- ordered Cs₀.₅Rb₁.₅S [Pmc2₁, #26]: an optimally tuned hybrid with spin-orbit coupling calculated bandgap energy 4.3 eV
- KPt₂Te₃ [R3̄m, #166]: HSE06 hybrid DFT calculated bandgap energy 0.9 eV